Computed values

Compound & Symmetry & System & Method & Remark & Result \\
\hline
SrIrO3 & R-3c, rhombohedral & 193Ir Mössbauer parameters & r2SCAN & - & QS(Ir) 1.07 mm/s; electric field gradient Vzz at Ir 6.93 ×10²¹ V/m²; iridium electric field gradient (EFG) asymmetry parameter 0.00 \\
YBiV2O8 & I-4m2, tetragonal & - & r2SCAN & - & square root of the c-axis mean-square displacement (MSD) of Y at 298 K 0.067 angstrom; root-mean-square displacement of yttrium perpendicular to the c axis at 298 K 0.075 angstrom; square root of the c-axis mean-square displacement (MSD) of Bi at 298 K 0.072 angstrom; root-mean-square displacement of bismuth perpendicular to the c axis at 298 K 0.085 angstrom; square root of the c-axis mean-square displacement (MSD) of V at 298 K 0.058 angstrom; root-mean-square displacement of vanadium perpendicular to the c axis at 298 K 0.075 angstrom \\
C2/c Bi2Se3O10(11-1) on R-3m GeSb2Te4(0001) & - & - & r2SCAN+rVV10 with HSE06 band edges & this method missed its lab check & conduction band offset ΔEc (positive if lower in GeSb2Te4) 0.81 eV \\
SrCa2LaPt & P4/mmm, tetragonal & - & r2SCAN & - & electric field gradient Vzz at La -8.48 ×10²¹ V/m²; La quadrupolar coupling magnitude 42.3 MHz; frequency of the uppermost La NQR line 9.06 MHz \\
BaMg12Au6 & R-3m, rhombohedral & - & r2SCAN & - & Au quadrupolar coupling magnitude 106 MHz; frequency of the uppermost Au NQR line 53.2 MHz \\
Sr2BiGaO6 & I4/m & - & HSE06 with spin–orbit coupling & - & undoped Seebeck coefficient α at 900 K (scattering rate ∝ DOS) -966 μV K⁻¹ \\
La2PtAu3Sn4 & P-4m2, tetragonal & - & r2SCAN & - & electric field gradient Vzz at Pt -11.9 ×10²¹ V/m²; platinum electric field gradient (EFG) asymmetry parameter 0.00 \\
L-SbOF & - & Sn_Sb, in the growth regime where the defect forms most readily & r2SCAN+rVV10 with HSE06 band edges & - & formation energy (charge +1, Fermi level at VBM) 0.46 eV \\
Pt2Al & Pnma, orthorhombic & - & r2SCAN & - & hyperbolic spectral bandwidth Δ(ħω) 0.00 eV \\
Sc3PbB & Pm-3m, cubic & - & HSE06 with spin–orbit coupling & - & ni at room temperature 1.8e+20 per cm³ \\
La2MgSnO6 & P21/c, monoclinic & electron carriers & HSE06 with spin–orbit coupling & - & peak relaxation-time-normalized power factor at 600 K 13 ×10¹⁰ W/(m K² s); peak relaxation-time-normalized power factor at 900 K 20 ×10¹⁰ W/(m K² s) \\
Eu2YbN2 & P-3m1 & - & r2SCAN+rVV10 & - & electronic density of states N(EF) with SO coupling 1.53 per eV per atom \\